DFT results

[GGA-PBEsol] ordered InAlAs0.25P0.75Bi [Imm2]: enthalpy of mixing ΔH_mix from the Pmm2 end members InAlAsBi and InAlPBi = 0.979 meV/atom